Computed values

Q: What does r2SCAN+rVV10 give for AlB2-type YSi$_2$(11$\bar{2}$0) on top of rhombohedral Al$_2$O$_3$(0001) (remark: this method failed a lab check: work of separation)?
A: The work of separation (WoS) is 1.21 J m⁻².

Q: What does r2SCAN give for the TiGe$_2$/InGaAs$_2$(001) interface?
A: The interfacial energy is 0.92 J m⁻².

Task: estimate the HSE06 result for substitutional B on the Si site at the Ti$_3$SiC$_2$(0001)/4H-SiC(0001) interface (3.05×10¹⁴ atoms/cm²) (remark: a lone dopant may differ; an idealized interface; the same calculation in r2SCAN failed its lab check on Si and Ge).
Answer: Δφ$_{Bn}$, doped minus clean interface -0.08 eV

Task: estimate the r2SCAN+rVV10 with HSE06 band edges result for a Bi$_2$O$_2$Se(103)/ThO$_2$(110) heterostructure.
Answer: band offset VBM(film) − VBM(substrate) 1.57 eV

Task: estimate the r2SCAN result for crystalline Hf3NbN4 on amorphous ZrO2 with 2 O/nm² between them (remark: a learned potential made the glass).
Answer: workfunction of the detached gate metal 4.807 eV and unrelaxed work of adhesion 4.541 J m⁻²

Task: estimate the r2SCAN with HSE06 band edges result for crystalline MoNi on amorphous HfO2 (remark: a learned potential made the glass; doubtful).
Answer: barrier height Φ$_{Bp}$ 3.768 eV

Q: What does HSE06 give for Na as an interstitial at the interface of GaP on Si(001) (1.69×10¹⁴ per cm²)?
A: The ΔE (interstitial in Si bulk minus main interface site) is -0.01 eV, the energy of an interstitial at the interface relative to the main interface site is 0.00 eV and the interstitial energy in the GaP interior with respect to the main interface site is 0.24 eV.

Q: What does r2SCAN with HSE06 band edges give for the LaZn/α-Ga$_2$O$_3$(0001) interface (remark: this method failed its lab check)?
A: The barrier height Φ$_{Bn}$ is -0.02 eV and the barrier height Φ$_{Bp}$ is 4.64 eV.

Q: What does r2SCAN+rVV10 with HSE06 band edges give for P-6m2 WN(0001) on P21 HfZrO4(102) [ferroelectric hafnia (210)] (remark: this method failed a lab check: a barrier's change between two metals on one substrate)?
A: The barrier height Φ$_{Bn}$ is 1.91 eV and the barrier height Φ$_{Bp}$ is 3.81 eV.

Task: estimate the r2SCAN with HSE06 band edges result for the CoGa$_3$/β-Ga$_2$O$_3$(001) interface (remark: this method failed its lab check).
Answer: barrier height Φ$_{Bn}$ 0.83 eV and barrier height Φ$_{Bp}$ 3.36 eV

Q: What does r2SCAN+rVV10 with HSE06 band edges give for 4H SiC(10$\bar{1}$0) with a MoSi$_2$(001) overlayer (remark: this method failed a lab check: a barrier's change between two metals on one substrate)?
A: The barrier height Φ$_{Bn}$ is 1.44 eV and the barrier height Φ$_{Bp}$ is 1.70 eV.

Task: estimate the r2SCAN+rVV10 result for Pm-3m ZrIr3(111) on P63/mmc WSe2(0001).
Answer: shortest interatomic distance across the interface 2.49 Å and interface dipole potential 0.60 eV

Q: What does HSE06 + spin-orbit coupling give for AlAs0.8125P0.1875/In0.625Ga0.375P on GaAs(001)?
A: The band offset CBM(second layer) − CBM(first layer) is -0.030 eV, the band offset VBM(first layer) − VBM(second layer) is -0.184 eV, the calculated E$_g$(first layer) is 1.959 eV and the calculated E$_g$(second layer) is 1.745 eV.

Q: What does dielectric-dependent PBE0 give for Nb$_{0.8}$La$_{0.2}$O$_{2.3}$ deposited on GaN (remark: a learned potential made the glass)?
A: The calculated dielectric film band gap (E$_g$) is 5.261 eV.

Q: What does r2SCAN with HSE06 band edges give for a film of Ba$_3$V on HfO$_2$ (remark: a learned potential made the glass; doubtful)?
A: The barrier height Φ$_{Bp}$ is 4.628 eV.

Task: estimate the r2SCAN+rVV10 with HSE06 band edges result for NdRhO$_3$(011) with a SrSn$_2$As$_2$(0001) overlayer (remark: this method failed a lab check: a barrier's change between two metals on one substrate; 4f levels left out).
Answer: barrier height Φ$_{Bn}$ 0.97 eV and barrier height Φ$_{Bp}$ 1.29 eV